Computed values

| Compound | Functional | Remark | Shortest distance to an Mo atom at the transition state of the lowest-barrier hop [Å] | Transition-state height above the clean surface's topmost atom, for the lowest-barrier hop [Å] | q_Bader at the saddle point of the easiest hop [e] | abs(ms) of the adatom from Hirshfeld partitioning, saddle point of the lowest-barrier hop [μ_B] |
|---|---|---|---|---|---|---|
| single W adatom on Mo(110) with 0.25 ML Ta substituted into the top layer | r²SCAN+rVV10 | the added element's arrangement is assumed | 2.31 | 1.82 | -0.29 | 0.00 |